Computed values

- Ti2Pt2S6TeSe (space group Cm): PBEsol0 computed VBM–CBM gap 1.3 eV
- ZnLaPO (space group R3̄m), -4.5% [112̄0] uniaxial strain: PBEsol computed VBM–CBM gap 0.9 eV [expt.: unstrained ZnLaPO (phase not stated): optical gap = 1.7 eV (direct allowed; weak absorption tail below 3 eV, assigned with bulk data and calculations, optical absorption)]
- RuNi (space group P4/nmm): HSEsol computed VBM–CBM gap 0.0 eV
- ordered AgCl₀.₇₅Br₀.₂₅ (space group I4̄2m), -0.75% [001] uniaxial strain: HISS computed VBM–CBM gap 3.2 eV
- BiLi₄RbCsSb (space group Pmm2), under an applied pressure of 2 GPa: MN15 computed VBM–CBM gap 2.1 eV
- Mg2Zn3STe4 (space group R3m): HSE06 computed VBM–CBM gap 2.1 eV
- K2ScSbTeS3 (space group Pm): vdW-DF2 computed VBM–CBM gap 1.5 eV
- CdZn₂MgS₂Se₂ (space group Pm): PBEsol computed VBM–CBM gap 1.4 eV